Task: estimate the TM result for a neutral Li interstitial defect in Zr3Ni4Sb2As2 (Fmm2, #42) (33-atom cell, from the pure elements) (remark: doubtful: it includes the strain energy of another functional's geometry).
Answer: formation energy E_f -1.31 eV

Task: estimate the r²SCAN+rVV10 result for the (0 1 0) surface plane of vanadium carbide V3C (Cmcm, #63) (12.6 Å film).
Answer: electron work function 4.45 eV

Q: What does HISS give for the (100) surface of Zr2AgAl2 (P4/mbm) (16.6 Å film) (remark: doubtful: it includes the strain energy of another functional's geometry)?
A: The surface energy is 1.99 J/m^2.

Task: estimate the PET-OMat-S (machine-learned potential) result for the calcium platinum palladium boride CaPt3PdB (P6/mmm, #191).
Answer: polycrystalline shear modulus in the Voigt-Reuss-Hill approximation 58.05 GPa, VRH Young's modulus 154.2 GPa, C11 238.5 GPa, C12 99.65 GPa, C13 100.9 GPa and C33 267.3 GPa